According to harmonic transition-state theory on r2SCAN+rVV10//rev-vdW-DF2, the reaction Ru(EtCp)(dmpd)* + H* → Ru(dmpd)* + EtCpH* on Ru(0001) precovered with 10.1 H per nm² (1.59 nm² cell, EtCpH: 1-ethylcyclopentadiene, dmpd: 2,4-dimethylpentadienyl) (remark: the same calculation in rev-vdW-DF2 missed its lab check on clean surfaces' barriers; the search may have missed a lower arrangement of the layer; only an estimate, as no saddle converged; may be too fast, as any rise to the separated fragments isn't counted) has a log10 of the forward rate constant in site⁻¹ s⁻¹ at 200 °C and unit coverages of -4.4, a log10 of the forward rate constant in site⁻¹ s⁻¹ at 300 °C and unit coverages of -1.2 and a log10 of the forward rate constant in site⁻¹ s⁻¹ at 400 °C and unit coverages of 1.0.
According to harmonic transition-state theory on RPBE//rev-vdW-DF2, the reaction HBr* → Br* + H* on Mo(110) precovered with 6.2 Br per nm² (1.12 nm² cell) (remark: the saddle is mainly another motion than the bond's breaking; the reactant is unbound in this method, so this means little) has a log10 of the rate constant of the forward reaction in s⁻¹ at 200 °C of 13.0, a log10 of the rate constant of the forward reaction in s⁻¹ at 300 °C of 13.1 and a log10 of the rate constant of the forward reaction in s⁻¹ at 400 °C of 13.1.